Computed values

[DFT (r2SCAN)] SiO2 [C2], -2.4% biaxial strain in the (010) plane: E_strain = 4.366 meV per atom, mean biaxial stress (tension positive) = -1.925 GPa
[PET-OMAD-S (machine-learned potential)] Al5P4Sb [Imm2]: Debye temperature from elastic wave velocities = 421.8 K
[GW (G₀W₀@PBEsol)] yttrium scandium gallium nitride (YSc2GaN4) [Pm], on the lattice of YIn2GaN4: computed band gap E_g = 3.01 eV
[PBEsol+SOC] YFe2Zn intermetallic [R3m]: magnetic moment per atom = 0.63 μ_B/atom
[HSE12s] BaIrGe2 [R-3m]: lowest ω_opt(Γ) (< 0 if imaginary) = -38.51 cm⁻¹
[DD-RSH-CAM] Cs2SnBrCl3I2 [Fmm2], +3% biaxial strain in the (100) plane: computed band gap E_g = 3.43 eV
[DFT (LDA)] SnH4 (stannane) [C2/c]: lowest ω_opt(Γ) (< 0 if imaginary) = 32.48 cm⁻¹
[HLE16] sodium silver selenide (NaAgSe) [P63/mmc] (remark: doubtful): direction-averaged optical dielectric constant = 5.261, mean long-wavelength refractive index = 2.294
[N12] CsRb3TeSe [I212121]: E_form = -0.89 eV atom⁻¹
[SCAN+rVV10] cadmium mercury sulfide (CdHgS2) [Pmc21]: E_form = -0.49 eV atom⁻¹
[r2SCAN+D3(BJ)-ATM] stannite Zn2CuInS4: maximum zone-centre phonon frequency ω_max of the modelled cell = 342.2 cm⁻¹
[DFT-PBEsol] Mg2PbSnS4 [P2/m] (remark: doubtful): direction-averaged optical dielectric constant = 9.669, mean phonon thermal conductivity κ_ph at a temperature of 300 K = 1.880 W m⁻¹ K⁻¹, orientation-averaged phonon thermal conductivity at 300 K for isotopically pure material = 1.886 W m⁻¹ K⁻¹, mean long-wavelength refractive index = 3.110
[DFT-PBEsol] Hf4AuGa intermetallic [I422]: volume per atom = 19.6 Å3/atom
[DFT-PBEsol] CdTlP3O6 [R3]: lowest ω_opt(Γ) (< 0 if imaginary) = 53.28 cm⁻¹, direction-averaged optical dielectric constant = 3.752, mean long-wavelength refractive index = 1.937, optical anisotropy Δn (n_e − n_o) = 0.009
[PET-OMat-S (machine-learned potential)] Ta3NbV2C6 [P4mm] (remark: without LO-TO splitting): highest phonon wavenumber at q = 0 (without LO–TO splitting) = 712 cm⁻¹
[DFT-PBEsol] TiTa3 intermetallic [P4/mmm]: lowest ω_opt(Γ) (< 0 if imaginary) = 64.97 cm⁻¹